Computed values

With AFQMC on cohesion (with the RPA's size correction), we obtain for CaCdF$_{4}$ (No. 123) an auxiliary-field QMC cohesive energy E$_{coh}$ of 4.39 eV per atom and a correlation fraction of the cohesive energy (E$_{coh}$^corr/E$_{coh}$) of 26 %.
Calculations on CaGeSe2 (Pm) with AFQMC on cohesion (with the RPA's size correction) yield an auxiliary-field QMC cohesive energy E$_{coh}$ of 3.94 eV per atom and a correlation fraction of the cohesive energy (E$_{coh}$^corr/E$_{coh}$) of 40 %.